Computed values

SnInYBr6 (11-20) (space group #149), 11.1 Å film
functional: DFT-LDA
ionization potential (IP): 6.1 eV

Zn2HgSe2Te (11-20) (space group #156), 6.3 Å film
functional: HSE06 hybrid DFT
ionization potential (IP): 6.0 eV

CuNiRhTa (space group #119)
functional: SevenNet-l3i5 (machine-learned potential)
volume per atom: 14 Å³ per atom

HfZr2Cu (space group P4/mmm), neutral Zr-on-Cu antisite, 32-atom cell, from the pure elements
functional: DFT (PBEsol)
formation energy E_f: 1.6 eV

Ba2Pt6AlP (space group R-3m)
functional: DFT (PBEsol)
elastic tensor component C33: 153.8 GPa
elastic tensor component C44: 25.48 GPa
ν (Hill average): 0.376
vL (polycrystal): 3.715 km/s
transverse elastic wave velocity in the polycrystal: 1.655 km/s
elastic Debye temperature θD: 202.6 K

ZnYMgCa (110) (space group #99), 5.0 Å film
functional: HSE12s
electronic density of states near the Fermi level (within about 0.2 eV): 0.532 states/eV per atom

SnHfS4 (space group #74)
functional: PET-MAD-S 1.6 (machine-learned potential)
enthalpy of formation: -1.1 eV atom⁻¹

SnGaZr4N2 (space group #187), neutral point defect Vac_Sn, 32-atom cell
functional: AM05
electronic density of states near the Fermi level (within about 0.4 eV): 0.466 states/eV per atom

PdGeS3 (space group #36), two-dimensional structure, 2 layers
functional: rev-vdW-DF2
cleavage energy Ecl: 0.3 J m-2

Pt3Mn (space group #194)
functional: TM
electronic density of states near the Fermi level (within about 0.2 eV): 0.876 states/eV per atom
spin polarization near EF: 9.87 %
largest on-site spin moment: 3.791 μB
experiment: Pt3Mn (Pm-3m): ordered moment 3.72 μB (for Mn, Mn site, incompletely ordered alloy, polarized neutron diffraction)

TiSnSSe3, neutral Se vacancy (site 5 of 6) in a sheet, 36-atom cell
functional: DFT-LDA
remark: doubtful
work function φ: 5.8 eV

TaNb2W2Mo, (100) film, about 10 Å thick (on the ordered crystal's own axes), with Al for the outermost Mo
functional: r2SCAN meta-GGA
electronic density of states near the Fermi level (within about 0.2 eV): 0.881 states/eV per atom

Ni2AgTe3 (space group P-3m1), neutral Ag vacancy, 36-atom cell, from the pure elements
functional: r2SCAN meta-GGA
formation energy E_f: 0.3 eV

PtHfSr2O6 (space group #12), neutral point defect Vac_O (4-fold site), 30-atom cell
functional: HSE06 hybrid DFT
calculated maximum bandgap in the neighbourhood of the Fermi energy: 3.207 eV
calculated energy of the lowest unoccupied state relative to the highest occupied state: 3.207 eV

Al2GaAuLa (100) (space group #44), 8.6 Å film
functional: SCAN+rVV10
electronic density of states near the Fermi level (within about 0.2 eV): 0.552 states/eV per atom

MnK6Te4 (space group #186), neutral point defect Vac_Te (8-fold site), 44-atom cell
functional: r²SCAN+rVV10
net spin magnetisation per cell: 20 μB
largest on-site spin moment: 4.520 μB

Pd3Pt4Sb (100) (space group #139), 4.0 Å film
functional: DFT (PBEsol)
electronic density of states near the Fermi level (within about 0.2 eV): 1.374 states/eV per atom

Ni2Co3CuS8 (space group #160), point defect Mn_Ni (4-fold site), 1 in 4
functional: DFT-LDA
electronic density of states near the Fermi level (within about 0.4 eV): 0.519 states/eV per atom
spin polarization near EF: -2.39 %
net spin magnetisation per cell: 1.539 μB
largest on-site spin moment: 1.760 μB

CuFe2Zr3, (110) surface slab, about 9 Å thick
functional: WC
electronic density of states near the Fermi level (within about 0.2 eV): 0.859 states/eV per atom

Ir4Ti4Si3Ge (space group #6)
functional: SevenNet-l3i5 (machine-learned potential)
enthalpy of formation: -1.0 eV atom⁻¹

SnSi2 (space group #10), neutral point defect Si_Sn (next to 2 Si and 2 Sn), 24-atom cell, Sn-rich
functional: SevenNet-0 (machine-learned potential)
formation energy E_f: -0.4 eV

Zn5MgSeTe5 (space group #156), neutral point defect Mg_i, 36-atom cell, from the pure elements
functional: DFT (PBEsol)
formation energy E_f: 1.6 eV

Ag2Al2SSe3 (space group C2), (100) surface, 16.3 Å film
functional: rVV10
CBM depth below vacuum: 4.9 eV

CoCu3Al5 (space group I-4m2)
functional: r2SCAN meta-GGA
remark: doubtful
bulk modulus B: 105 GPa

MnCrVGe (110) (space group #216), 4.1 Å film
functional: DFT (PBEsol)
remark: doubtful
surface energy: 2.3 J m-2

Y10Ga3Bi3 (space group P-62m)
functional: r²SCAN+SOC
electronic density of states near the Fermi level (within about 0.4 eV): 0.633 states/eV per atom

AgNiSr3 (space group #2), neutral point defect Ag_i, 30-atom cell
functional: DFT (PBEsol)
electronic density of states near the Fermi level (within about 0.4 eV): 0.821 states/eV per atom

Ag4LaBa3 (110) (space group #123), 11.1 Å film
functional: r2SCAN meta-GGA
remark: doubtful
electronic density of states near the Fermi level (within about 0.2 eV): 0.978 states/eV per atom

Cu2ErSi2 (100) (space group #139), 3.9 Å film
functional: SOGGA
net spin moment: 0.5 μ_B/atom

Co2YP2 (space group #164), neutral point defect Vac_P, 30-atom cell
functional: r2SCAN meta-GGA
average outward displacement of the defect's nearest neighbors: 0.067 Å
maximum host-atom displacement: 0.112 Å

OsAcRb2O6 (space group #225)
functional: SevenNet-l3i5 (machine-learned potential)
volume per atom: 17 Å³ per atom

Al3GaPAs3 (space group #25), point defect Hg_Ga, 1 in 4
functional: WC
remark: doubtful: it includes the strain energy of another functional's geometry
substitution energy E_sub: 1.6 eV